Simulation summary

compound; case; functional; remark; computed electronic band gap (counting any defect levels) [eV]
planar-constrained hexagonal h-AlN with 8.33% of the cations replaced by Y; stress-free, one quasi-random Al44Y4N48 cell; GGA-PBEsol; the same calculation in HSE06 missed its lab check; 2.80